First-principles data

We ran PBEsol on Hg on the Al site (site 2 of 3) in Ti2Cu3Al3 (space group Pmmm) (1 in 12) and found that its density of states within about 0.4 eV of the Fermi level is 0.766 states/eV per atom. We ran r²SCAN on HfV3O8 (space group Cm) and found that its lattice constant a is 12.32 Å, its lattice constant b is 3.762 Å and its lattice constant c is 6.551 Å.